Simulation summary

rev-vdW-DF2 gives NiCp(NO) adsorbed on Ni-terminated δ-Ni2Si(100) (axes b < a < c) precovered with 4.8 I per nm² (1.05 nm² cell) a shortest bond between an Ni atom of the adsorbate and an Ni atom of the surface of 2.36 Å, a minimum adsorbate–surface Ni–Si distance of 2.46 Å, a minimum adsorbate–surface C–Ni distance of 2.10 Å, a minimum adsorbate–surface N–Ni distance of 1.78 Å, a largest Ni-C bond length inside the adsorbate of 2.23 Å and a maximum C-C bond length within the adsorbate of 1.45 Å.